Simulation summary

rev-vdW-DF2 run on Ga substituting for one Ni atom 1.7 Å beneath the (100) surface of ferromagnetic Ni finished: height of Ga relative to the top atomic plane of the clean surface = -1.68 Å, off-centre displacement of the gallium atom = 0.01 Å, shortest Ga–Ni distance = 2.47 Å, Bader charge of the gallium atom = 0.46 e, Δm of the slab = -2.4 μ_B, maximum displacement of the host atoms = 0.05 Å